With r2SCAN, we obtain for an ultrathin sheet of CdF₂ (cadmium difluoride) an EA of 4.57 eV.

Calculations on an ultrathin sheet of BiScSe₂Te with r2SCAN (remark: doubtful) yield an ionisation energy of 6.56 eV.

With PBE, we obtain for rhombohedral SnMg₂SiO₆ [No. 146] (under uniaxial strain of +3.6% in the [0001] direction, other dimensions fixed) a static dielectric constant κ of 12.2.

Calculations on trigonal YGe₂SbTe₅ [No. 156] ((0001) plane strained biaxially by +1.5%) with PBE yield a theoretical direct gap E_g,dir of 0.514 eV.

With PBEsol, we obtain for Al5GaP6 [P31m] (-0.8% biaxial strain in the (0001) plane) an average volume per atom of 20.3 Å^3/atom.

With PBE+D3(BJ), we obtain for WMoS3Se [P3m1] an average volume per atom of 17.9 Å^3/atom.

With WC, we obtain for Hg4S3Se [R-3m] (at 1.5 GPa) an electronic DOS in a window of about ±0.2 eV centered on the Fermi energy of 0.393 states/eV per atom.

Calculations on RuFe6 [C2/m] (+3% uniaxial strain along [010]) with PBE yield an electronic DOS in a window of about ±0.2 eV centered on the Fermi energy of 0.919 states/eV per atom, a spin polarisation near the Fermi level of 30.94 % and a maximum atom-resolved spin moment of 2.438 μB.

Calculations on orthorhombic Mo₂Ta₃ [No. 69] with EAM (force field) yield an average volume per atom of 16.9 Å^3/atom.

With GFN1-xTB (tight binding), we obtain for anti-CdI2-type Ti2O [P-3m1] (-4.5% biaxial strain in the (0001) plane) a theoretical energy band gap of 0.00 eV.

With MACE-MPA-0 (machine-learned potential), we obtain for tetragonal HfAl₂BaO₆ [No. 123] an average volume per atom of 10.8 Å^3/atom.

Calculations on orthorhombic NiRb₂Te₂ [No. 71] (uniaxially strained by -1% along [010]) with PBE yield a unit-cell edge length a of 3.916 Å, a length of lattice vector b of 8.100 Å, a c of 10.94 Å, a crystallographic density D_x of 4.640 g/cm³, a nearest-neighbor distance averaged over all atoms of 3.015 Å and a minimum distance from Rb to its nearest neighbors of 3.694 Å.